DFT results

With HSE06-D3(BJ) on r2SCAN+rVV10 geometries, we obtain for a stack of MoS2, WS2 and WS2 (bottom to top) in AbA BaB CbC stacking (anion positions in capital letters, lowest plane first, strained to remove the lattice mismatch) (remark: not checked against measurements) a Δφ (electrostatic potential in vacuum, above minus below) of 72.5 mV and an out-of-plane polarization P_2D (positive upward) of 0.642 pC/m.
With HSE06-D3(BJ) on r2SCAN+rVV10 geometries, we obtain for a vdW stack of 4 WSe$_2$ monolayers in AbA/CaC/AbA/BcB registry (atomic planes listed from the bottom, A/B/C for anions and a/b/c for cations) (remark: not checked against measurements) a Δφ (electrostatic potential in vacuum, above minus below) of -45.3 mV and an out-of-plane polarization P_2D (positive upward) of -0.401 pC/m.